crystal; theory; valence band offset (film relative to the substrate) [eV]; conduction band offset (film relative to the substrate) [eV]
orthorhombic AlInN₂ (100) [wurtzite (11-20)]/cubic Si (110) heterointerface; r2SCAN+rVV10 with HSE06 band edges; -1.27; 0.128